Relaxed structures from a DFT study of interstitial H near the interface of amorphous HfO2 on monolayer WSe2

They can include metastable forms and reference structures, such as a clean host or a free molecule. Learned potentials proposed many of the starting structures, and made any amorphous part.

A periodic cell (H9Hf50O104Se32W16, charge -1), relaxed in r2SCAN+rVV10:
211
Lattice="13.1978 0 0 0 11.4296 0 0 0 20.1295" pbc="T T T"
Se 1.865 0.564 1.639
Se 5.166 0.6 1.629
Se 8.506 0.564 1.57
Se 11.798 0.575 1.615
Se 0.232 3.424 1.601
Se 3.499 3.406 1.634
Se 6.816 3.432 1.574
Se 10.162 3.427 1.559
Se 1.867 6.294 1.62
Se 5.141 6.285 1.606
Se 8.436 6.282 1.578
Se 11.781 6.287 1.568
Se 0.233 9.148 1.607
Se 10.146 9.144 1.588
Se 3.494 9.183 1.638
Se 6.844 9.169 1.601
W 8.502 2.479 3.214
W 10.12 5.338 3.219
W 5.168 8.215 3.246
W 8.486 8.19 3.244
W 1.859 2.467 3.301
W 5.181 2.498 3.282
W 11.776 2.481 3.27
W 0.208 5.332 3.265
W 3.498 5.323 3.277
W 6.817 5.332 3.256
W 1.87 8.198 3.291
W 11.78 8.181 3.257
W 0.225 11.04 3.303
W 3.525 11.062 3.309
W 6.852 11.073 3.257
W 10.14 11.051 3.263
Se 8.498 0.595 4.916
Se 0.201 3.443 4.949
Se 6.887 3.427 4.885
Se 10.114 3.446 4.902
Se 1.845 6.281 4.938
Se 5.165 6.298 4.885
Se 8.477 6.28 4.9
Se 11.748 6.278 4.923
Se 10.13 9.139 4.924
Se 6.837 9.152 4.91
Se 1.87 0.566 4.976
Se 5.219 0.598 4.956
Se 11.768 0.58 4.952
Se 3.51 3.425 4.954
Se 0.211 9.128 4.958
Se 3.536 9.14 4.954
H 5.824 6.756 7.07
H 2.843 5.699 7.236
O 5.469 3.464 7.279
H 8.559 7.036 7.345
H 0.449 0.364 7.546
O 3.577 6.113 7.71
O 0.206 10.863 7.7
O 1.02 2.086 7.76
O 11.013 2.58 7.79
O 6.173 6.377 7.89
O 8.483 7.728 8.018
Hf 6.02 1.77 8.118
O 2.907 9.407 8.19
O 4.094 0.988 8.285
O 8.028 1.407 8.456
O 13.17 5.041 8.505
O 1.121 7.691 8.541
Hf 12.754 3.153 8.604
Hf 5.063 4.755 8.732
O 12.015 8.661 8.914
O 6.098 11.177 8.957
Hf 2.467 1.916 9.088
O 3.252 3.821 9.132
O 10.766 6.404 9.057
Hf 3.064 7.55 9.136
Hf 0.73 9.669 9.116
Hf 9.994 2.077 9.335
Hf 10.097 8.268 9.333
Hf 4.139 10.509 9.298
O 5.086 8.555 9.36
Hf 6.91 7.518 9.494
O 8.843 3.801 9.62
Hf 12.826 6.7 9.569
O 5.886 2.95 9.721
O 9.94 11.287 9.681
O 2.168 11.421 9.799
O 8.204 9.234 9.86
Hf 7.878 11.265 9.886
O 11.918 1.373 10.11
O 0.939 2.972 10.214
O 6.571 5.533 10.171
O 4.143 6.054 10.236
O 11.361 3.653 10.329
Hf 10.008 5.21 10.645
O 1.71 6.263 10.597
O 2.341 9.053 10.611
O 8.897 7.062 10.762
O 13.139 10.597 10.919
Hf 7.384 3.365 11.039
Hf 2.462 4.395 10.995
O 8.426 1.486 11.089
O 3.253 2.132 11.118
O 0.009 8.047 11.194
O 10.583 9.036 11.225
Hf 11.261 11.182 11.252
O 11.678 6.078 11.415
O 4.325 10.792 11.364
O 6.481 7.873 11.593
O 7.122 10.533 11.688
Hf 12.741 2.696 11.767
Hf 1.785 11.01 11.85
Hf 5.315 6.099 11.918
Hf 1.806 7.762 12.144
Hf 8.536 8.799 12.09
O 8.958 4.342 12.161
O 6.35 1.968 12.338
O 0.982 4.249 12.382
O 3.868 4.678 12.39
O 3.911 7.822 12.449
Hf 4.443 1.334 12.454
O 11.256 1.367 12.533
O 6.462 4.511 12.51
O 0.801 1.25 12.649
Hf 5.358 9.4 12.601
Hf 11.788 7.677 12.675
O 9.424 10.686 12.889
Hf 7.698 0.555 13.143
O 1.476 9.501 13.161
O 11.876 3.751 13.31
O 3.009 0.201 13.378
O 9.828 8.091 13.53
O 0.514 7.106 13.586
O 5.649 11.323 13.603
O 7.243 8.969 13.726
O 12.05 9.493 13.741
O 8.657 2.26 13.826
O 3.725 2.506 14.011
Hf 7.909 4.229 13.978
Hf 0.121 5.073 14.13
O 5.297 6.326 14.083
Hf 10.639 2.432 14.189
O 8.048 6.233 14.151
O 11.511 6.224 14.175
Hf 1.901 1.541 14.489
Hf 4.28 4.397 14.451
O 2.699 5.666 14.544
O 4.884 9.036 14.605
O 0.724 3.13 14.836
Hf 10.354 9.997 14.768
O 10.73 0.583 14.993
O 7.685 0.068 15.127
O 6.242 3.893 15.055
Hf 6.729 7.571 15.128
Hf 0.435 9.334 15.142
O 9.675 4.295 15.161
Hf 9.816 6.519 15.21
Hf 3.588 7.343 15.245
O 1.228 11.271 15.454
Hf 5.625 10.795 15.557
O 2.301 8.746 15.786
O 10.275 8.344 15.997
O 11.53 2.636 16.084
O 0.017 5.164 16.137
O 12.035 10.167 16.222
O 5.264 7.165 16.43
O 2.317 2.099 16.494
O 4.223 4.031 16.548
O 8.038 6.95 16.501
O 0.077 7.812 16.563
O 6.659 9.429 16.615
O 6.038 1.17 16.684
O 8.103 2.875 16.803
O 9.613 10.737 16.822
O 4.011 11.111 16.809
Hf 0.253 3.241 16.918
Hf 11.444 0.617 16.988
Hf 8.233 0.815 17.009
O 3.025 6.566 17.031
Hf 6.181 3.405 17.059
O 10.261 5.873 17.147
Hf 10.121 3.757 17.253
Hf 1.927 0.141 17.417
O 0.091 1.195 17.596
Hf 12.432 6.225 17.798
Hf 1.775 7.98 17.81
O 9.958 1.681 17.876
Hf 10.591 9.097 17.869
Hf 3.205 3.126 18.109
O 11.93 4.155 18.135
O 6.459 5.112 18.062
Hf 4.779 6.424 18.216
O 1.426 9.92 18.29
Hf 5.033 0.527 18.444
O 1.41 3.736 18.426
Hf 8.236 6.432 18.438
O 7.287 0.039 18.592
O 8.803 8.578 18.634
Hf 6.938 9.406 18.591
O 5.216 2.595 18.678
O 3.089 1.137 18.816
O 0.864 6.576 18.833
O 11.612 7.766 18.753
O 11.441 10.784 18.766
O 8.916 4.418 18.857
O 6.458 7.465 18.972
O 3.654 8.014 18.964
H 12.325 10.633 19.132
H 8.274 3.805 19.231
O 3.607 4.978 19.16
H 2.69 5.315 19.243
H 4.11 8.865 19.205
O 5.159 10.121 19.213
H 9.65 6.565 19.649

A periodic cell (H9Hf50O104Se32W16, charge -1), relaxed in r2SCAN+rVV10:
211
Lattice="13.1978 0 0 0 11.4296 0 0 0 20.1295" pbc="T T T"
Se 5.352 0.688 1.389
H 12.243 2.666 1.439
Se 11.982 0.574 1.544
Se 10.267 3.53 1.531
Se 0.562 3.57 1.513
Se 5.311 6.401 1.543
Se 8.654 6.403 1.502
Se 10.341 9.221 1.548
Se 2.084 0.599 1.638
Se 8.647 0.624 1.571
Se 3.733 3.471 1.622
Se 6.959 3.501 1.56
Se 2.068 6.387 1.584
Se 11.979 6.359 1.557
Se 0.414 9.2 1.575
Se 3.665 9.317 1.647
Se 7.035 9.296 1.579
W 8.666 2.559 3.19
W 11.974 2.557 3.199
W 0.412 5.413 3.233
W 3.707 5.442 3.237
W 10.3 5.423 3.189
W 7.004 5.475 3.175
W 5.352 8.309 3.204
W 8.71 8.273 3.204
W 11.962 8.255 3.234
W 10.352 11.107 3.225
W 6.861 11.253 3.234
W 5.365 2.388 3.253
W 2.054 2.531 3.258
W 2.021 8.264 3.267
W 0.375 11.083 3.266
W 3.888 11.252 3.281
Se 7.023 3.533 4.826
Se 5.366 6.407 4.839
Se 2.079 0.616 4.918
Se 8.662 0.656 4.865
Se 11.954 0.671 4.913
Se 0.401 3.507 4.898
Se 3.717 3.496 4.887
Se 10.298 3.518 4.851
Se 11.936 6.343 4.895
Se 2.042 6.353 4.912
Se 8.653 6.37 4.859
Se 0.39 9.196 4.938
Se 10.317 9.219 4.905
Se 3.723 9.263 4.904
Se 7.026 9.268 4.851
Se 5.446 0.71 5.158
H 5.842 6.656 7.048
H 2.875 5.764 7.098
O 5.444 3.459 7.269
H 8.479 7.068 7.301
H 0.375 0.363 7.515
O 3.539 6.105 7.714
O 0.127 10.872 7.71
O 0.943 2.098 7.772
O 10.974 2.517 7.824
O 6.144 6.311 7.903
Hf 5.965 1.713 8.027
O 8.395 7.74 7.994
O 2.813 9.398 8.197
O 4.022 0.977 8.29
O 7.97 1.358 8.452
O 13.092 5.048 8.503
Hf 12.686 3.169 8.625
O 1.04 7.681 8.55
Hf 5.001 4.704 8.733
O 11.936 8.654 8.912
O 6.025 11.147 8.939
O 10.677 6.404 9.031
Hf 2.396 1.904 9.083
Hf 2.993 7.53 9.115
Hf 0.656 9.666 9.108
O 3.168 3.808 9.15
Hf 9.914 2.023 9.345
Hf 10.007 8.271 9.305
O 5.006 8.538 9.336
Hf 4.073 10.494 9.282
Hf 6.828 7.486 9.478
O 8.766 3.75 9.6
Hf 12.733 6.704 9.563
O 5.817 2.903 9.689
O 9.863 11.213 9.711
O 2.09 11.409 9.8
O 8.104 9.204 9.858
Hf 7.797 11.235 9.878
O 0.837 2.927 10.241
O 6.493 5.482 10.196
O 4.079 6.066 10.22
O 11.753 1.341 10.26
O 11.292 3.647 10.336
Hf 9.912 5.189 10.594
O 1.631 6.25 10.611
O 2.248 9.049 10.629
O 8.786 7.035 10.722
O 13.047 10.581 10.927
Hf 7.281 3.323 11.008
Hf 2.352 4.372 11.002
O 8.371 1.453 11.089
O 3.171 2.113 11.125
O 13.114 8.028 11.201
O 10.485 8.982 11.217
Hf 11.154 11.112 11.335
O 11.562 6.074 11.4
O 4.277 10.769 11.353
O 6.38 7.848 11.584
O 7.049 10.502 11.691
Hf 12.627 2.653 11.807
Hf 1.69 11.001 11.831
Hf 5.226 6.071 11.898
O 8.845 4.35 12.114
Hf 1.715 7.746 12.137
Hf 8.437 8.748 12.067
O 6.276 1.905 12.296
Hf 4.375 1.286 12.424
O 0.865 4.24 12.387
O 3.748 4.688 12.388
O 6.317 4.436 12.522
O 3.811 7.812 12.468
Hf 5.267 9.373 12.61
O 0.746 1.246 12.659
O 11.242 1.247 12.727
Hf 11.688 7.658 12.661
O 9.359 10.665 12.877
Hf 7.627 0.52 13.13
O 1.351 9.501 13.168
O 11.772 3.712 13.346
O 2.937 0.163 13.359
O 9.728 8.046 13.503
O 0.432 7.096 13.61
O 5.591 11.296 13.635
O 7.139 8.936 13.708
O 11.898 9.524 13.678
O 8.549 2.249 13.792
Hf 7.839 4.225 13.923
O 3.678 2.475 13.987
Hf 0.026 5.049 14.137
O 7.969 6.226 14.096
O 5.221 6.307 14.07
Hf 10.522 2.4 14.25
O 11.432 6.194 14.156
Hf 4.27 4.356 14.428
Hf 1.861 1.53 14.465
O 2.665 5.594 14.596
O 4.789 8.999 14.634
O 0.676 3.126 14.837
Hf 10.216 10.029 14.785
O 6.23 3.865 15.069
O 9.593 4.256 15.139
Hf 6.631 7.54 15.098
Hf 0.327 9.393 15.068
O 7.701 11.355 15.116
Hf 9.741 6.486 15.16
O 10.242 0.644 15.279
Hf 3.489 7.286 15.265
O 1.201 11.24 15.442
Hf 5.619 10.731 15.579
O 2.055 8.595 15.783
O 10.153 8.34 15.939
O 11.919 10.289 16.044
O 11.493 2.6 16.101
O 13.139 5.181 16.159
O 7.943 6.829 16.444
O 5.183 7.106 16.419
O 2.273 2.08 16.476
O 4.212 3.983 16.523
O 6.684 9.339 16.59
O 6.064 1.127 16.657
O 12.889 8.001 16.823
O 3.994 11.072 16.807
O 8.124 2.852 16.87
Hf 0.234 3.211 16.9
Hf 8.295 0.769 16.951
Hf 11.396 0.574 17.13
Hf 6.188 3.392 17.067
O 10.204 5.827 17.095
O 2.941 6.578 17.084
O 9.605 10.601 17.144
Hf 10.083 3.72 17.261
Hf 1.955 0.14 17.404
O 0.076 1.186 17.598
Hf 1.676 8 17.841
Hf 10.798 8.906 17.793
Hf 12.367 6.116 17.907
O 9.962 1.675 17.991
O 6.441 5.133 18.04
Hf 3.206 3.118 18.085
O 11.891 4.088 18.177
Hf 4.73 6.474 18.242
Hf 8.162 6.426 18.333
O 1.374 9.949 18.306
O 1.408 3.772 18.37
Hf 5.082 0.505 18.459
O 7.31 0.045 18.551
O 5.213 2.594 18.645
O 8.87 8.364 18.587
Hf 7.076 9.422 18.564
O 11.726 10.548 18.706
O 3.105 1.132 18.783
O 8.987 4.556 18.922
O 0.796 6.607 18.886
O 11.273 7.41 18.931
O 6.459 7.486 18.904
O 3.585 8.07 18.943
H 12.67 10.425 18.923
O 3.618 4.966 19.141
O 5.24 10.055 19.102
H 2.7 5.288 19.249
H 4.088 8.903 19.167
H 8.445 3.978 19.478

A periodic cell (H9Hf50O104Se32W16, charge +1), relaxed in r2SCAN+rVV10:
211
Lattice="13.1978 0 0 0 11.4296 0 0 0 20.1295" pbc="T T T"
Se 8.628 6.398 1.546
Se 5.3 0.681 1.625
Se 8.652 0.657 1.567
Se 11.948 0.664 1.62
Se 0.379 3.511 1.615
Se 3.638 3.483 1.637
Se 6.963 3.508 1.551
Se 10.313 3.505 1.567
Se 5.269 6.372 1.586
Se 11.943 6.377 1.601
Se 0.379 9.238 1.628
Se 10.304 9.248 1.594
Se 3.629 9.272 1.644
Se 6.985 9.261 1.584
Se 2.006 0.651 1.654
Se 2.016 6.385 1.654
W 8.642 2.571 3.213
W 6.976 5.427 3.198
W 10.277 5.419 3.222
W 5.313 8.304 3.233
W 8.637 8.296 3.231
W 6.996 11.162 3.247
W 2.002 2.553 3.313
W 5.328 2.589 3.272
W 11.923 2.567 3.279
W 0.356 5.414 3.288
W 3.652 5.401 3.276
W 2.018 8.293 3.312
W 11.924 8.276 3.278
W 0.368 11.13 3.317
W 3.668 11.148 3.317
W 10.284 11.146 3.266
Se 8.636 0.689 4.915
Se 7.022 3.546 4.871
Se 10.253 3.536 4.907
Se 2.002 6.367 4.944
Se 5.332 6.382 4.857
Se 8.618 6.374 4.865
Se 11.891 6.366 4.94
Se 6.981 9.242 4.897
Se 10.265 9.235 4.932
Se 2.017 0.651 4.991
Se 5.369 0.693 4.951
Se 11.908 0.67 4.962
Se 0.347 3.525 4.967
Se 3.661 3.511 4.953
Se 0.357 9.219 4.976
Se 3.697 9.226 4.963
H 5.841 6.675 7.059
H 2.835 5.627 7.228
O 5.49 3.419 7.265
H 8.517 7.013 7.334
H 0.402 0.333 7.533
O 0.975 2.046 7.741
O 3.57 6.057 7.689
O 0.162 10.831 7.689
O 10.981 2.509 7.785
O 6.162 6.307 7.896
O 8.434 7.705 8.005
Hf 5.987 1.707 8.098
O 2.863 9.355 8.17
O 4.055 0.936 8.261
O 7.992 1.343 8.454
O 13.123 5.004 8.47
O 1.076 7.644 8.52
Hf 12.713 3.121 8.586
Hf 5.036 4.693 8.721
O 11.969 8.615 8.897
O 6.058 11.118 8.948
O 10.712 6.362 9.042
Hf 2.425 1.866 9.063
O 3.212 3.77 9.107
Hf 3.023 7.497 9.1
Hf 0.685 9.624 9.09
Hf 9.949 2.014 9.321
Hf 10.049 8.229 9.316
O 5.039 8.497 9.345
Hf 4.1 10.456 9.276
Hf 12.777 6.656 9.541
Hf 6.867 7.467 9.487
O 8.793 3.735 9.611
O 5.837 2.884 9.712
O 9.895 11.215 9.686
O 2.129 11.371 9.78
O 8.152 9.181 9.869
Hf 7.833 11.211 9.884
O 11.84 1.32 10.154
O 0.887 2.915 10.197
O 6.519 5.474 10.185
O 4.088 6.004 10.223
O 11.319 3.612 10.31
Hf 9.952 5.16 10.614
O 1.653 6.214 10.579
O 2.297 9.006 10.599
O 8.836 7.009 10.746
O 13.091 10.547 10.902
Hf 7.329 3.301 11.026
Hf 2.414 4.345 10.966
O 8.388 1.428 11.096
O 3.21 2.089 11.103
O 13.154 8.003 11.174
O 10.532 8.972 11.222
O 4.295 10.742 11.349
Hf 11.209 11.112 11.267
O 11.619 6.033 11.404
O 6.42 7.827 11.594
Hf 12.676 2.636 11.748
O 7.075 10.477 11.693
Hf 1.735 10.959 11.817
Hf 5.259 6.047 11.895
O 8.887 4.305 12.14
Hf 1.755 7.708 12.112
Hf 8.478 8.741 12.074
O 6.306 1.899 12.325
Hf 4.4 1.271 12.422
O 0.921 4.2 12.354
O 3.794 4.648 12.382
O 6.365 4.432 12.519
O 3.845 7.779 12.479
O 0.768 1.206 12.623
O 11.243 1.27 12.599
Hf 11.741 7.635 12.636
Hf 5.306 9.357 12.595
O 9.375 10.63 12.89
Hf 7.652 0.5 13.14
O 1.401 9.457 13.149
O 11.801 3.7 13.288
O 2.963 0.14 13.352
O 9.781 8.036 13.523
O 0.471 7.059 13.575
O 5.61 11.27 13.618
O 7.195 8.922 13.729
O 11.966 9.476 13.71
O 8.591 2.221 13.827
Hf 7.85 4.192 13.945
O 3.687 2.449 13.991
Hf 0.062 5.009 14.07
O 7.981 6.206 14.108
O 5.252 6.285 14.071
Hf 10.575 2.371 14.183
O 11.467 6.176 14.153
Hf 1.86 1.498 14.433
Hf 4.267 4.333 14.419
O 2.682 5.588 14.561
O 4.848 8.979 14.621
O 0.665 3.077 14.796
Hf 10.278 9.955 14.767
O 10.515 0.551 15.098
O 6.222 3.845 15.08
O 9.604 4.252 15.149
Hf 9.766 6.484 15.123
Hf 6.647 7.519 15.093
Hf 0.372 9.331 15.071
O 7.666 11.426 15.148
Hf 3.53 7.282 15.208
O 1.173 11.234 15.425
Hf 5.613 10.736 15.566
O 2.224 8.705 15.773
O 10.148 8.3 16.001
O 11.486 2.597 16.069
O 0.006 5.127 16.094
O 11.95 10.128 16.173
O 5.181 7.095 16.413
O 2.251 2.074 16.469
O 4.188 3.994 16.541
O 7.948 6.801 16.478
O 13.175 7.807 16.593
O 6.641 9.361 16.642
O 6.023 1.148 16.686
O 3.985 11.083 16.801
O 8.083 2.881 16.911
Hf 0.23 3.181 16.867
Hf 11.395 0.552 17.03
Hf 8.216 0.79 17.01
O 10.303 5.836 17.042
O 2.914 6.55 17.039
O 9.544 10.654 16.988
Hf 6.141 3.373 17.076
Hf 10.076 3.706 17.215
Hf 1.906 0.135 17.378
O 0.05 1.158 17.581
Hf 12.286 6.12 17.657
Hf 1.716 8.04 17.72
O 9.946 1.662 17.904
Hf 10.566 8.993 17.874
Hf 3.162 3.107 18.083
O 11.898 4.12 18.107
O 6.385 5.118 18.077
Hf 4.661 6.431 18.212
O 1.374 9.919 18.273
Hf 5.005 0.51 18.44
O 1.374 3.765 18.36
Hf 8.028 6.41 18.364
O 7.259 0.034 18.599
Hf 6.945 9.42 18.615
O 5.168 2.575 18.679
O 8.774 8.375 18.68
O 3.05 1.118 18.786
O 11.467 7.557 18.791
O 11.485 10.653 18.758
O 9.005 4.617 18.889
O 0.776 6.575 18.906
O 6.359 7.472 18.938
O 3.554 8.039 18.931
H 12.376 10.535 19.12
O 3.572 4.945 19.166
H 4.035 8.871 19.188
O 5.153 10.089 19.19
H 2.653 5.245 19.298
H 8.538 4.012 19.483
H 0.433 6.87 19.762

A periodic cell (H9Hf50O104Se32W16, net moment 1 μB), relaxed in r2SCAN+rVV10:
211
Lattice="13.1978 0 0 0 11.4296 0 0 0 20.1295" pbc="T T T"
Se 5.353 0.649 1.527
Se 8.675 6.365 1.544
Se 8.675 0.613 1.581
Se 11.978 0.624 1.603
Se 3.673 3.434 1.622
Se 0.412 3.462 1.608
Se 6.993 3.463 1.558
Se 10.343 3.466 1.576
Se 2.045 6.331 1.623
Se 5.309 6.336 1.565
Se 11.995 6.304 1.641
Se 0.402 9.183 1.616
Se 7.03 9.231 1.576
Se 10.339 9.214 1.606
Se 3.659 9.251 1.645
Se 2.047 0.586 1.654
W 8.676 2.53 3.219
W 7.018 5.406 3.192
W 10.302 5.372 3.242
W 5.35 8.264 3.213
W 8.678 8.256 3.237
W 6.97 11.151 3.245
W 2.032 2.5 3.294
W 5.354 2.477 3.259
W 11.957 2.519 3.277
W 0.414 5.358 3.291
W 3.691 5.367 3.253
W 2.034 8.231 3.29
W 11.961 8.229 3.284
W 0.378 11.072 3.305
W 10.333 11.108 3.268
W 3.786 11.157 3.297
Se 5.365 6.349 4.842
Se 8.656 0.64 4.91
Se 3.693 3.463 4.92
Se 7.036 3.496 4.861
Se 10.288 3.483 4.914
Se 2.052 6.321 4.934
Se 8.646 6.339 4.881
Se 11.936 6.314 4.946
Se 3.728 9.199 4.927
Se 7.005 9.208 4.886
Se 10.301 9.196 4.939
Se 2.063 0.591 4.962
Se 11.946 0.63 4.966
Se 5.431 0.673 5.033
Se 0.391 3.468 4.962
Se 0.398 9.17 4.968
H 2.964 5.743 7.005
H 5.904 6.615 7.027
O 5.444 3.456 7.282
H 8.489 7.097 7.283
H 0.377 0.368 7.498
O 3.554 6.042 7.713
O 0.118 10.878 7.678
O 0.956 2.109 7.782
O 10.993 2.533 7.846
O 6.18 6.291 7.901
Hf 5.994 1.719 8.04
O 8.401 7.766 7.979
O 2.899 9.384 8.091
O 4.053 0.982 8.259
O 8.003 1.368 8.466
O 13.114 5.064 8.506
O 1.046 7.708 8.499
Hf 12.706 3.184 8.634
Hf 5.019 4.704 8.745
O 11.933 8.685 8.878
O 6.05 11.159 8.945
O 10.682 6.425 9.023
Hf 3.008 7.554 9.027
Hf 2.424 1.896 9.064
Hf 0.661 9.687 9.083
O 3.228 3.764 9.25
Hf 4.098 10.477 9.245
Hf 10.014 8.297 9.283
O 5.047 8.535 9.299
Hf 9.935 2.036 9.365
Hf 12.737 6.739 9.524
Hf 6.843 7.496 9.461
O 8.783 3.77 9.614
O 5.842 2.889 9.703
O 9.894 11.239 9.742
O 2.093 11.367 9.668
O 8.116 9.219 9.856
Hf 7.824 11.249 9.888
O 6.475 5.486 10.2
O 4.043 6.088 10.212
O 11.776 1.379 10.282
O 0.87 2.966 10.256
O 11.316 3.684 10.353
O 2.32 9.046 10.518
Hf 9.923 5.216 10.594
O 1.591 6.301 10.59
O 8.782 7.044 10.715
O 13.121 10.659 10.894
Hf 7.3 3.343 11.018
Hf 2.315 4.476 10.975
O 8.382 1.472 11.107
O 3.079 1.807 11.129
O 13.118 8.107 11.141
O 10.489 8.998 11.193
O 4.276 10.742 11.345
O 11.584 6.116 11.383
Hf 11.214 11.121 11.351
O 6.372 7.856 11.573
O 7.06 10.513 11.695
Hf 1.778 11.207 11.73
Hf 12.633 2.719 11.815
Hf 5.211 6.082 11.88
O 8.869 4.365 12.129
Hf 1.727 7.843 12.058
Hf 8.437 8.752 12.055
O 6.303 1.938 12.321
Hf 4.422 1.269 12.449
O 0.86 4.318 12.393
O 3.743 4.669 12.362
O 6.329 4.468 12.527
O 3.797 7.827 12.47
Hf 11.703 7.697 12.619
Hf 5.265 9.371 12.601
O 0.771 1.323 12.676
O 11.266 1.281 12.735
O 9.362 10.685 12.862
O 1.405 9.641 13.049
Hf 7.649 0.541 13.126
O 2.975 0.195 13.39
O 11.808 3.754 13.388
O 9.761 8.062 13.475
O 11.894 9.647 13.527
O 0.454 7.215 13.573
O 5.614 11.299 13.629
O 7.129 8.922 13.711
O 8.557 2.273 13.822
Hf 7.844 4.251 13.927
O 3.723 2.511 13.974
O 5.204 6.326 14.049
O 7.994 6.252 14.087
Hf 10.54 2.425 14.244
Hf 0.081 5.12 14.159
O 11.482 6.248 14.169
Hf 4.273 4.396 14.43
Hf 1.912 1.599 14.451
O 2.637 5.62 14.58
O 4.755 9.016 14.638
Hf 10.232 10.056 14.727
Hf 0.402 9.563 14.837
O 0.738 3.21 14.852
O 6.23 3.914 15.082
Hf 6.624 7.527 15.099
O 7.722 11.335 15.114
O 9.603 4.29 15.167
Hf 9.772 6.504 15.155
Hf 3.437 7.323 15.248
O 10.24 0.654 15.273
O 1.245 11.302 15.397
Hf 5.642 10.717 15.571
O 1.877 8.551 15.757
O 10.086 8.383 15.897
O 11.962 10.274 15.95
O 11.514 2.606 16.079
O 13.152 5.218 16.22
O 7.933 6.765 16.438
O 5.139 7.086 16.393
O 2.283 2.084 16.483
O 4.193 3.985 16.524
O 6.068 1.124 16.641
O 6.686 9.309 16.593
O 4.009 11.053 16.806
Hf 8.318 0.769 16.931
O 8.117 2.853 16.879
Hf 0.249 3.187 16.89
Hf 11.413 0.55 17.101
Hf 6.174 3.384 17.062
O 10.277 5.882 17.125
O 2.883 6.627 17.066
O 12.656 7.94 17.101
O 9.656 10.586 17.146
Hf 10.079 3.716 17.25
Hf 1.971 0.137 17.395
O 0.09 1.167 17.564
Hf 10.805 8.886 17.726
Hf 1.577 7.997 17.852
O 9.982 1.675 17.951
Hf 12.371 6.013 17.968
Hf 3.201 3.119 18.103
O 6.379 5.126 18.052
O 11.876 4.022 18.191
Hf 4.668 6.495 18.228
Hf 8.068 6.393 18.328
O 1.345 9.952 18.286
Hf 5.088 0.496 18.441
O 1.393 3.759 18.371
O 7.333 0.029 18.519
O 5.21 2.577 18.648
O 8.886 8.301 18.587
Hf 7.087 9.414 18.57
O 11.746 10.507 18.645
O 3.11 1.114 18.779
O 8.99 4.576 18.906
O 0.798 6.556 18.924
O 6.411 7.492 18.891
O 3.522 8.092 18.92
H 12.693 10.38 18.858
O 3.581 4.981 19.134
O 5.268 10.065 19.123
O 11.271 7.431 19.152
H 4.015 8.912 19.18
H 2.661 5.291 19.271
H 8.526 3.988 19.521
H 10.611 7.264 19.833
